First-principles data

monoclinic HfO2 [P21/c], Si on Hf's site next to W on Hf's site, net spin 0 μB at charge +2 and 1 μB at charge +1; DFT-HSE06 (remark: the host also self-traps holes; such barriers missed their lab check, and real ones can be far lower); classical hole-capture energy barrier from the crossing of the configuration-coordinate curves, initial charge +1: 1.55 eV; activation barrier for capture of a hole at charge +1, Marcus model: 1.39 eV